Calculated properties

We ran HSE06 on an O self-interstitial in monoclinic gallium oxide (charge -1, spin 1/2, about Ci symmetry, nucleus: O with 3 Ga at 1.87 to 1.93 Å and 1 O at 2.13 Å, 2.13 Å from the atom with the most spin, mean of 2 alike) (remark: this charge is never the stable one) and found that its isotropic ¹⁷O hyperfine coupling a is -52.3 MHz, its axial ¹⁷O hyperfine coupling b (A∥ = a + 2b) is -29.9 MHz, its quadrupole coupling eQVzz/h of ¹⁷O is 3.10 MHz, its field-gradient asymmetry η is 0.20, its net spin on the atom (in its Voronoi cell) is 0.164 electrons and its net s spin on the atom (in its PAW sphere) is 0.007 electrons.

We ran optB88-vdW//rev-vdW-DF2 on the elementary step IrO(CHD)* → IrO* + CHD* over Ir(211) (chd: 1,3-cyclohexadiene) (remark: this method puts whole depositions too far uphill) and found that its reaction energy (each species adsorbed separately) is -1.14 eV.

When a bilayer of MoSSe (S-Mo-Se from the bottom) midway between AbA BcB and AbA CaC stacking (registry given bottom first, anions in caps) is calculated with HSE06-D3(BJ) on r2SCAN+rVV10 geometries (remark: not checked against measurements), the electrostatic potential step (vacuum above minus below) is 1500.5 mV.

We ran r2SCAN on wurtzite GaN alloyed with Lu at 16.7% of the cation sites ((0001) film, biaxial strain ε = +2%, one Ga40Lu8N48 quasirandom cell, no domain walls) (remark: not checked against measurements) and found that its piezoelectric constant e33 is 1.63 C/m², its piezoelectric constant e31 is -0.36 C/m², its piezoelectric constant e15 is -0.16 C/m² and its piezoelectric constant e31,f of a clamped film is -1.01 C/m².

When a Zn atom (bonded to 5 O; 3.70 Å from the defect) at an O vacancy holding one H (charge -1; as H on metal; the missing O was bonded to 1 In and 2 Zn; nearest metals Zn at 1.6 Å, Zn at 1.9 Å, In at 2.0 Å, Zn at 3.0 Å and Zn at 3.1 Å) in amorphous 1:1:2 indium-gallium-zinc oxide is calculated with LAK on r2SCAN geometries (remark: such values missed their lab check; a learned potential made the glass; it may ionize in a larger cell; metals trap two of the electrons, and in HSE06 such forms are almost never as stable as charge +1), the quadrupole coupling C_Q of ⁶⁷Zn is -33.4 MHz.

When the etch step HF(g) → F (on 1 Si) + H (on 1 N) (HF splitting its H-F bond, starting over Si and N) on clean (0001) facet of β-Si3N4 (surface unit cell of 1.50 nm²) is calculated with ωB97M-V//r2SCAN+rVV10 (remark: not checked against measurements; the surface is metastable, as it has a lower form), the reaction energy (from the separated reactants to the product) is -3.73 eV and the energy of the same dissociation (from the separated reactants to its lowest product found, which may be bonded otherwise than in the equation) is -4.21 eV.

We ran HSE06 on r2SCAN geometries on an O atom (bonded to 4 In; 2.84 Å from the defect) at interstitial H (charge -1; as H on metal; nearest metals In at 2.0 Å, In at 2.0 Å, In at 2.8 Å, In at 2.9 Å and In at 3.0 Å) in amorphous 3:1:1 indium-gallium-zinc oxide (remark: such values missed their lab check; a learned potential made the glass; usually not the lowest form at this charge; includes a lasting rearrangement of the glass) and found that its quadrupole coupling C_Q of ¹⁷O is 2.44 MHz.

When an O atom (bonded to 1 Ga and 3 Zn; 2.99 Å from the defect) at interstitial H (charge -1; as H on metal; nearest metals Ga at 1.6 Å, Zn at 1.8 Å, Zn at 2.8 Å, Ga at 2.9 Å and Ga at 2.9 Å) in non-crystalline Ga-Zn oxide of metal composition Ga:Zn = 1:2 is calculated with HSE06 on r2SCAN geometries (remark: such values missed their lab check; a learned potential made the glass; usually not the lowest form at this charge), the quadrupole coupling C_Q of ¹⁷O is -2.57 MHz.